Simulation summary

formula  case  functional  remark  O 1s core ionization energy (relative to the vacuum level of the surface with no adsorbate, calibrated using one experimental peak) [eV]  ΔBE(O 1s) vs. the substrate peak [eV]
hydroxylated monoclinic HfO$_2$(001) surface (7.6 bridging OH/nm²)  O atom (bonded to O and Hf of the surface; accepting an H bond from O) of adsorbed atomic O, coverage 0.95 × 10¹⁴ cm⁻²  PBEsol ΔSCF on r2SCAN+rVV10 geometries  its lab check passed, but had no case like this; less sure, as electrons probably drifted into a level that the hole pulls down  536.81  1.40